| crystal | case | theory | remark | O 1s binding energy shift without final-state effects, relative to the O average in the defect-free film [eV] | initial-state O 1s core-level binding energy shift relative to the same atom in the defect-free structure [eV] |
|---|---|---|---|---|---|
| low-density non-crystalline InGaZnO₄ (mass density 5.24 g/cm³) | O atom (bonded to 3 In; 2.74 Å from the defect) at interstitial H (charge -1; as H on metal; nearest metals In at 1.8 Å, In at 1.9 Å, Zn at 2.8 Å, Zn at 3.0 Å and Zn at 3.3 Å) | r²SCAN | not checked against measurements; a learned potential made the glass; usually not the lowest form at this charge; includes a lasting rearrangement of the glass; without the cell's charged background, about 0.2 eV higher per unit of positive charge; with the core hole its sign may differ | -0.22 | 0.25 |